Computed values

crystal & symmetry & theory & remark & result \\
\hline
Sr4AgO4(O2) & C2/c, no. 15 & r²SCAN & - & formation energy -2.18 eV/atom \\
Cu2Al2W3MoO16 & P1, no. 1 & HSE06 & - & calculated band gap 1.83 eV \\
Ba2MgH6 & R-3m, no. 166 & r2SCAN+rVV10 & - & shear modulus 32 GPa; Young's modulus 75 GPa \\
WAs2Te2 & P3m1, no. 156 & r2SCAN+rVV10 & with spin-orbit coupling & energy above competing phases 36 meV/atom \\